First-principles data

compound & symmetry & case & method & remark & result \\
\hline
wurtzite AlN & P63mc & O on N's site, in its lowest form at each charge & DD-r2SCAN & not checked against measurements & minimum principal component of the elastic dipole tensor, charge state +1, Fermi level at the valence band maximum (positive for expansion) -4.6 eV; P$_2$ (principal elastic dipole components ordered P$_1$ ≤ P$_2$ ≤ P$_3$, positive = expansive), q = +1, E$_F$ = E$_{VBM}$ -4.6 eV; P$_{max}$(q = +1, E$_F$ = E$_{VBM}$), largest eigenvalue of the elastic dipole tensor (positive = expansion) 4.3 eV \\
tetragonal rutile SnO$_2$ & - & Y at the Sn position, lowest-energy structure taken separately for each charge & DD-r2SCAN & the supercell may bias an open shell's anisotropy; not checked against measurements & minimum principal component of the elastic dipole tensor, charge state +1, Fermi level at the valence band maximum (positive for expansion) 7.1 eV; P$_2$ (principal elastic dipole components ordered P$_1$ ≤ P$_2$ ≤ P$_3$, positive = expansive), q = +1, E$_F$ = E$_{VBM}$ 20.2 eV; P$_{max}$(q = +1, E$_F$ = E$_{VBM}$), largest eigenvalue of the elastic dipole tensor (positive = expansion) 22.9 eV \\
monoclinic HfO$_2$ & P2$_1$/c, No. 14 & Mg at the Hf position, lowest-energy structure taken separately for each charge & r2SCAN & not checked against measurements & minimum principal component of the elastic dipole tensor, charge state -2, Fermi level at the valence band maximum (positive for expansion) -2.5 eV; P$_2$ (principal elastic dipole components ordered P$_1$ ≤ P$_2$ ≤ P$_3$, positive = expansive), q = -2, E$_F$ = E$_{VBM}$ 0.4 eV; P$_{max}$(q = -2, E$_F$ = E$_{VBM}$), largest eigenvalue of the elastic dipole tensor (positive = expansion) 7.8 eV \\
corundum (Al$_2$O$_3$) & - & Si at the Al position complexed with a H interstitial, lowest-energy structure taken separately for each charge & DD-r2SCAN & the pair may not be bound; not checked against measurements & minimum principal component of the elastic dipole tensor, charge state +2, Fermi level at the valence band maximum (positive for expansion) -6.8 eV; P$_2$ (principal elastic dipole components ordered P$_1$ ≤ P$_2$ ≤ P$_3$, positive = expansive), q = +2, E$_F$ = E$_{VBM}$ -2.7 eV; P$_{max}$(q = +2, E$_F$ = E$_{VBM}$), largest eigenvalue of the elastic dipole tensor (positive = expansion) 14.4 eV \\
diamond cubic Si & - & substitutional Sn impurity complexed with a lattice vacancy, lowest-energy structure taken separately for each charge & HSE06 & - & minimum principal component of the elastic dipole tensor, charge state +1, Fermi level at the valence band maximum (positive for expansion) -16.0 eV; P$_2$ (principal elastic dipole components ordered P$_1$ ≤ P$_2$ ≤ P$_3$, positive = expansive), q = +1, E$_F$ = E$_{VBM}$ -3.9 eV; P$_{max}$(q = +1, E$_F$ = E$_{VBM}$), largest eigenvalue of the elastic dipole tensor (positive = expansion) 1.3 eV \\
wurtzite GaN & - & Pd interstitial, in the lowest-energy configuration along its migration path & PBEsol & a rival form or path lies close; the supercell may bias an open shell's anisotropy; not checked against measurements & minimum principal component of the elastic dipole tensor, charge state +2, Fermi level at the valence band maximum (positive for expansion) 19.2 eV; P$_2$ (principal elastic dipole components ordered P$_1$ ≤ P$_2$ ≤ P$_3$, positive = expansive), q = +2, E$_F$ = E$_{VBM}$ 23.4 eV; P$_{max}$(q = +2, E$_F$ = E$_{VBM}$), largest eigenvalue of the elastic dipole tensor (positive = expansion) 25.3 eV \\
4H-SiC & P63mc & Si on C's site, in its lowest form at each charge & HSE06 & not checked against measurements & minimum principal component of the elastic dipole tensor for q = 0 (positive = expansive) 22.4 eV; median of the three elastic dipole tensor eigenvalues for the defect with charge 0 (positive when the crystal tends to expand) 22.4 eV; highest principal component of the elastic dipole tensor, P$_{max}$ (charge state 0, positive for expansion of the host) 22.7 eV \\
beta-Si$_3$N$_4$ & P6$_3$/m, No. 176 & P at the N position, lowest-energy structure taken separately for each charge & HSE06 & not checked against measurements & minimum principal component of the elastic dipole tensor, charge state +2, Fermi level at the valence band maximum (positive for expansion) -0.9 eV; P$_2$ (principal elastic dipole components ordered P$_1$ ≤ P$_2$ ≤ P$_3$, positive = expansive), q = +2, E$_F$ = E$_{VBM}$ 29.6 eV; P$_{max}$(q = +2, E$_F$ = E$_{VBM}$), largest eigenvalue of the elastic dipole tensor (positive = expansion) 29.6 eV \\